DFT results

SnO, sheet, -0.5% biaxial strain in its plane; LDA; E_vac − E_VBM: 5.64 eV
BN, two-dimensional crystal, uniaxially strained by +2.4% along a shortest lattice vector; GGA-PBE; E_vac − E_VBM: 5.85 eV